Calculated properties

Mg2Ni3O8 (P63mc) was studied in r2SCAN+U, where its cell volume per atom equals 9.7 A^3/atom.
Within r2SCAN + SOC, ordered SnAs<sub>0.5</sub>P<sub>0.5</sub> (R3m) is found to have a spin splitting of the valence band of 0.00 meV, a spin-orbit-induced spin splitting in the conduction band of 0.00 meV and a spin-splitting strength α in the conduction band of 0.08 eV Å.
Within r2SCAN+U, Ba<sub>3</sub>Sc<sub>2</sub>PuO<sub>9</sub> (P-3m1) is found to have an electric field gradient (EFG) V<sub>zz</sub> at scandium nuclei of 0.44 ×10²¹ V/m², a (V<sub>xx</sub> − V<sub>yy</sub>)/V<sub>zz</sub> at the Sc site of 0.00, a magnitude of the Sc quadrupole coupling constant of 2.35 MHz and a highest ν<sub>NQR</sub>(Sc) of 0.503 MHz.
Within r2SCAN, La<sub>4</sub>Co<sub>2</sub>Ni (I-42d) is found to have a La 5d contribution to N(E<sub>F</sub>) in states per eV per La atom of 0.32, a La 4f contribution to N(E<sub>F</sub>) in states per eV per La atom of 0.041, a Co 3d contribution to N(E<sub>F</sub>) in states per eV per Co atom of 0.19 and a Ni 3d contribution to N(E<sub>F</sub>) in states per eV per Ni atom of 0.12.